DFT results

Sr2Sc2O5 [C2/m], (010) surface, 8.2 Å film by HSE06 => ionisation energy 5.2 eV
Ca3FeN3 [P63/m], neutral Ca interstitial, 28-atom cell, from the pure elements by BEEF-vdW (remark: doubtful: it includes the strain energy of another functional's geometry) => energy of formation 1.6 eV